Calculated properties

α-quartz silicon(IV) oxide, C-on-O substitution, charge 0, spin 1, about C1 symmetry, nucleus: Si with 3 O at 1.61 to 1.62 Å and 1 C at 1.79 Å, 1.79 Å from the atom with the most spin, the lower in isotropic coupling's size of 2 such
functional: HSE06
remark: the isotropic part lacks core polarization
²⁹Si isotropic hf coupling (Axx + Ayy + Azz)/3: 27.9 MHz
anisotropic ²⁹Si hyperfine constant b (A∥ = a + 2b): 1.74 MHz

lone Mo adatom on Mo(110) capped with one pseudomorphic Nb monolayer
functional: transition-state theory on PBEsol with r²SCAN+rVV10's prefactor
remark: not checked against measurements; the added element's arrangement is assumed
rate constant k_hop(25 °C) per path, easiest direction: 3.2e+06 s⁻¹
rate constant k_hop(100 °C) per path, easiest direction: 4.6e+07 s⁻¹
rate constant k_hop(250 °C) per path, easiest direction: 9.7e+08 s⁻¹
rate constant k_hop(400 °C) per path, easiest direction: 5.3e+09 s⁻¹

reaction cyclo[C(CCH2)CCHCHCH]* → cyclo[CCCHCHCH]* + CH2C* on Ru/Si-terminated CsCl-type RuSi(110)
functional: harmonic transition-state theory on optB88-vdW//rev-vdW-DF2
remark: the same calculation in rev-vdW-DF2 missed its lab check on barriers
log10 of the forward rate constant in s⁻¹ at 200 °C: -3.6
log10 of the forward rate constant in s⁻¹ at 300 °C: -0.6
log10 of the forward rate constant in s⁻¹ at 400 °C: 1.5
300 °C reverse rate constant per site at unit coverages, log10(k/s⁻¹): 7.0

aqueous equilibrium [AgI2]⁻ + I⁻ ⇌ [AgI3]²⁻
functional: PBE0-D3(BJ)/SMD//B3LYP-D4 with no outer waters
remark: the same calculation in ωB97M-V/SMD missed its lab check; the method's mean absolute error on like measurements is 8.8 log units
binding constant expressed as log10 K at 25 °C: 0.9

amorphous Si3N4 with 4.3 NH2 and 4.3 NH per nm², etch step (*N)2(*NH)SiF + H2O(g) → (*N)(*NH)SiF(OH) + *NH (H2O breaking the Si-N back bond (to *N)), at the Si that starts bonded to F at 1.61, N at 1.70, N at 1.78 and N at 1.82 Å, whose 1.82 Å bond breaks, 1.16 nm² cell
functional: HSE06-D3(BJ)//r²SCAN+rVV10
remark: not checked against measurements; one patch of a glass that a learned potential made; one site of one small amorphous model; the surface is metastable, as it has a lower form
E_ads of the reactant (negative if bound): -0.70 eV

Heusler Ni2TiGa in Fm-3m, cubic, r2SCAN-relaxed structure
functional: HSE06
remark: the lattice has imaginary phonons at 295 K in one or more functionals
Sharvin conductance per unit area through the (001) plane: 0.649 ×10¹⁵ S/m²
Sharvin conductance per unit area through the (110) plane: 0.713 ×10¹⁵ S/m²
Sharvin conductance per unit area through the (111) plane: 0.752 ×10¹⁵ S/m²

Sc2Pt in Pnma, orthorhombic, DFT-r2SCAN optimised structure, b0 < a0 < c0
functional: r²SCAN + Boltzmann transport with a constant relaxation time
remark: this method missed its lab check on Hall coefficients for a constant mean free path; so anisotropic that a polycrystal's value can lie far from the mean
ordinary Hall coefficient for B ∥ a and ωcτ ≪ 1 at 295 K (RH < 0 for electrons): -5.27 ×10⁻¹⁰ m³/C
normal Hall coefficient at 295 K (low field along b, negative for n-type conduction): 5.90 ×10⁻¹⁰ m³/C
295 K low-field ordinary Hall coefficient (B along c, electrons negative, holes positive): 0.716 ×10⁻¹⁰ m³/C
orientation-averaged normal Hall coefficient at 295 K (low field, negative for n-type conduction): 0.449 ×10⁻¹⁰ m³/C

zinc monoxide in P63mc, hexagonal, glide on (10-10) with slip vector 1/3[-12-10], glide plane in the 1.87 Å interlayer gap
functional: r2SCAN
remark: not checked against measurements
unstable stacking energy, atoms relaxed only perpendicular to the fault plane: 1151 mJ/m²
u_max/u_slip on the γ-line, with relaxation only perpendicular to the slip plane: 0.5
theoretical shear strength from the maximum slope of the γ-surface slip path, with relaxation only perpendicular to the slip plane: 12.05 GPa

cobalt monosilicide in P213, cubic, vanadium-on-Co substitution
functional: PBEsol
remark: it's magnetic in only some functionals
on-site magnetic moment of the V point defect, component along the net moment of the supercell: 0.00 μ_B

sublimation 1/2 Zn2(C14H25N2Si)2(Me)2(s) → ZnC15H28N2Si(g) (C14H25N2Si has SMILES CC(C)C(C)(C)[Si](C)(C)[N-]Cc1ccccn1), crystalline molecular solid, P21/c symmetry, primitive-cell Z = 2
functional: PBE0-D4//rev-vdW-DF2
remark: the same calculation in rev-vdW-DF2 missed its lab check on differences between like compounds
static sublimation energy without vibrational contributions: 135.6 kJ mol⁻¹
subl. enthalpy (298 K, ΔE_static − 2RT approximation): 130.7 kJ mol⁻¹

otherwise H-saturated 4H-SiC(0001), reaction PH2* → PH* + H* (decomposition of an adsorbed fragment; the group's H moves to a surface Si atom that is two bonds from its site) at two neighbouring top atoms (Si-PH2 and bare Si), 0.98 nm² slab cell
functional: rev-vdW-DF2//r²SCAN+rVV10
remark: r2SCAN+rVV10 missed its lab check on barriers
E_act: 0.32 eV
energy barrier of the reverse step: 0.60 eV

isolated Pd adatom on single-layer WSe2, without surface reaction
functional: PBEsol
remark: the same calculation in r2SCAN+rVV10 missed its lab check
binding energy relative to the free atom (positive = bound): 2.39 eV

CH3CH* → CH3C* + H* on Ir(211)
functional: harmonic transition-state theory on rev-vdW-DF2
remark: this method missed its lab check on barriers
log10 of the forward rate constant in s⁻¹ at 200 °C: 10.5
log10 of the forward rate constant in s⁻¹ at 300 °C: 11.0
log10 of the forward rate constant in s⁻¹ at 400 °C: 11.3
300 °C reverse rate constant per site at unit coverages, log10(k/s⁻¹): 5.4

reaction Co(iPr-amd)* + H* → Co* + HiPr-amd* on Co(0001), HiPr-amd: N,N'-diisopropylacetamidine, iPr-amd: N,N'-diisopropylacetamidinate
functional: harmonic transition-state theory on optB88-vdW//rev-vdW-DF2
remark: the same calculation in rev-vdW-DF2 missed its lab check on barriers; the saddle is only one stage's, and another may be higher; DFT didn't follow the whole path
log10 k_fwd (s⁻¹ per site, unit coverages) at 200 °C: -3.6
log10 k_fwd (s⁻¹ per site, unit coverages) at 300 °C: -0.6
log10 k_fwd (s⁻¹ per site, unit coverages) at 400 °C: 1.4
300 °C reverse rate constant per site at unit coverages, log10(k/s⁻¹): 5.4

gas-phase reaction WCl3 → WCl2 + Cl
functional: a collision-limit estimate on r²SCAN-D4//PBE0-D3(BJ)
remark: not checked against measurements; a ground state's spin is unsure
upper limit of log10 k∞ (k∞ in s⁻¹) at 200 °C: -31.1
upper limit of log10 k∞ (k∞ in s⁻¹) at 300 °C: -22.8
upper limit of log10 k∞ (k∞ in s⁻¹) at 400 °C: -16.9

reaction CF2ICF2I(g) + e⁻ → CF2ICF2(g) + I⁻(g), parent molecule: tetrafluoro-1,2-diiodoethane
functional: ωB97M-V//ωB97X-D3(BJ)
remark: not checked against measurements
thermochemical threshold at 0 K: -0.80 eV

zinc-blende GaP in F-43m, F on P's site, neutral, F relaxed off the site, like an interstitial beside a vacancy, 1e20 defects/cm³
functional: r²SCAN + T-matrix and Boltzmann transport
remark: this method missed its lab check
kL (T = 300 K, boundary scattering length 20 nm): 5.43 W/m-K
kL (T = 300 K, boundary scattering length 100 nm): 10.0 W/m-K
kL (T = 300 K, boundary scattering length 1000 nm): 17.5 W/m-K

MoOCl4 on H-covered Ru(0001) (θ_H = 1 ML, fcc hollows), not dissociated, surface concentration 0.99E14 cm-2
functional: r²SCAN+rVV10
Q_Bader(adsorbate), net: -0.50 e
work function change upon adsorption: 1.35 eV
absolute net spin population of the adsorbate from Hirshfeld analysis: 0.59 μ_B

Lu3Ni2Ge3 in Cmcm, orthorhombic, relaxed using the r2SCAN functional, a the shortest axis and c the longest
functional: r2SCAN
product of bulk resistivity and electron mean free path for current along a, with constant mean free path: 21.2 ×10⁻¹⁶ Ω m²
b-axis ρ₀λ figure of merit in the constant-mean-free-path approximation: 30.4 ×10⁻¹⁶ Ω m²
product of bulk resistivity and electron mean free path for current along c, with constant mean free path: 43.8 ×10⁻¹⁶ Ω m²
constant-mean-free-path ρλ (harmonic mean over the three principal axes): 29.1 ×10⁻¹⁶ Ω m²

(77-5)/(-1 -1 11) asymmetric tilt interface between two fcc Rh grains in the Σ3 misorientation about [1-10]
functional: PBEsol + Landauer transport
remark: the same calculation in r2SCAN missed its lab check
RA product: 0.352 fΩ m²
R̄ (incident from (77-5) grain): 42.8 %
R̄ (incident from (-1 -1 11) grain): 46.4 %
G/A (Landauer): 1.267 ×10¹⁵ S/m²

wurtzite AlN co-doped with Ca (16.7% of cation sites) and Ti (16.7% of cation sites), (0001) layer biaxially strained by -3%, one quasi-random Al32Ca8Ti8N48 structure, one polar domain
functional: r²SCAN+rVV10
clamped-ion piezoelectric constant e33: -0.74 C/m²
e33 (internal-strain contribution): 1.68 C/m²
C33 (clamped-ion): 421 GPa

2H-WS2 (P63/mmc) with a substitutional P_S density of 5.7×10²⁰ cm⁻³ (1.56% of the S sublattice), bulk layered material, ordered neutral dopants, lattice constants fixed at pristine r2SCAN+rVV10 values, SOC neglected
functional: TASK on r²SCAN+rVV10 geometries
remark: not checked against measurements
energy of the conduction valley at 0.25 of the way from K to H relative to the band edge (undoped host): 0.022 eV
change on doping in the energy of the conduction valley at 0.25 of the way from K to H relative to the band edge: 0.005 eV

the reaction RuH(PF3)4* → Ru(PF3)4* + H* on Al-terminated RuAl(100)
functional: RPBE//rev-vdW-DF2
remark: only an estimate, as no saddle converged
activation barrier relative to the adsorbed reactant: 0.48 eV

HF adsorbed on hydroxylated bixbyite In2O3(111) with 3.4 × 10¹⁴ bridging OH per cm², not dissociated, surface concentration 0.56E14 cm-2
functional: r²SCAN+rVV10
remark: at best metastable, as a reacted form is lower in r2SCAN+rVV10
shortest H···O hydrogen-bond distance (adsorbate F-H donor): 1.34 Å
maximum adsorption-induced F–H bond length change: 0.130 Å

an extra Sn atom in amorphous Ta2N, relaxed from the largest voids, mean over sites
functional: RPBE on r²SCAN geometries
remark: not checked against measurements; a learned potential made the glass; the glass settled further at some sites
formation energy in the Sn-rich limit (bulk Sn reference): 1.16 eV

bare W(110), inhibitor layer of diethyl sulfide (bound by Et2S → C2H5S* + C2H5*), 1.48 nm² cell
functional: r²SCAN+rVV10
remark: this method missed its lab check on layers' densities and losses
saturation uptake per unit area, until sites run out or further molecules gain over 2.0 eV less than the first: 2.7 molecules per nm²

coherently strained Pt on Fe(100), 3-monolayer film
functional: r²SCAN+rVV10
remark: the program warned about an electronic state
work function: 5.78 eV
d_min(first layer–Fe_sub): 2.57 Å
Bader charge per atom in the first layer: -0.45 e
magnitude of the Hirshfeld spin population N↑ − N↓ per atom in the top layer: 0.40 μ_B
surface-layer d-band centre with respect to the Fermi level: -2.18 eV

the gas-phase reaction TaCl5(AsH3) → TaCl5 + AsH3
functional: a collision-limit estimate on CCSD(T)//PBE0-D3(BJ)
remark: not checked against measurements; at the collision or kT/h limit
upper limit of log10 k∞ (k∞ in s⁻¹) at 300 °C: 13.1

gas-phase dissociative ionization e⁻ + mmp → CH3OCH2C(O)CH3⁺ + CH3 + 2 e⁻, parent molecule: 1-methoxy-2-methyl-2-propoxyl radical
functional: CCSD(T)//ωB97X-D3(BJ)
remark: not checked against measurements
thermochemical threshold at 0 K: 9.27 eV

aluminum (110) surface, bare before adsorption, with 2.2 × 10¹⁴ N atoms/cm² adsorbed, lateral cell area of 0.90 nm²
functional: RPBE//r²SCAN+rVV10
remark: a rebuilt layer, which a real surface needn't reach; r2SCAN+rVV10 missed its lab check on level shifts
work function: 4.01 eV
modification-induced work function change, ΔΦ: -0.02 eV

amorphous InGaZnO4, O atom (bonded to 1 Ga and 2 Zn; 3.22 Å from the defect) at interstitial H (charge +1; as a hydroxyl; nearest metals Zn at 2.4 Å, Ga at 2.5 Å, In at 2.8 Å, In at 2.9 Å and Zn at 2.9 Å)
functional: HSE06 on r²SCAN geometries
remark: such values missed their lab check; a learned potential made the glass; includes a lasting rearrangement of the glass
¹⁷O QCC (C_Q): 6.58 MHz

XeF2/α-Al2O3(0001) adsorption system, fluorinated surface with 15.3 bridging fluorine atoms/nm², not dissociated, surface concentration 0.73E14 cm-2
functional: HSE06-D3//r²SCAN+rVV10
remark: not checked against measurements
energy of adsorption, negative when adsorption is favorable: -0.30 eV